DFT results

Calculations on Au2In [I4/mmm] (on the lattice of Au2Al) with LDA yield a density of electronic states g(E) within roughly 0.2 eV on either side of the Fermi level of 0.232 states/eV per atom and an average Fermi velocity of 12.42 10⁵ m/s.